DFT results

r2SCAN+U gives Li2Zn4Co2Mn3TiO16 (P21) (element: Li) a mean binding energy of the Li of 4.77 eV, a mean voltage for removing all the Li of 4.77 V, a swelling with the Li, against the emptied crystal of 0.4 %, an energy above rivals with all the Li removed of 72 meV per atom and a largest strain on taking out all its Li of 0.5 %.

r2SCAN+U gives Li₂CoO₂ (I4₁/acd) (element: Li) a mean binding energy of the Li of 3.45 eV, a mean voltage for removing all the Li of 3.45 V, a swelling with the Li, against the emptied crystal of -6.7 % and an energy above rivals with all the Li removed of 478 meV per atom.

r2SCAN+U gives Li₅V₃O₆F₂ (Pmma) (element: Li) a mean binding energy of the Li of 3.00 eV, a mean voltage for removing all the Li of 3.00 V, a swelling with the Li, against the emptied crystal of -16.1 % and an energy above rivals with all the Li removed of 76 meV per atom.

r2SCAN+U predicts that LiMnCrO4 (P3121) (element: Li) has a mean binding energy of the Li of 4.88 eV, a mean voltage for removing all the Li of 4.88 V, a swelling with the Li, against the emptied crystal of 2.9 %, an energy above rivals with all the Li removed of 163 meV per atom and a largest strain on taking out all its Li of 1.2 %.